Simulation summary

Experimentally, AlCu (C2/m) has a formation enthalpy of -9.8 kcal/mol (298 K). Calculations on cubic AlCu (space group Pm-3m) with LDA yield a heat of formation of -0.17 eV per atom.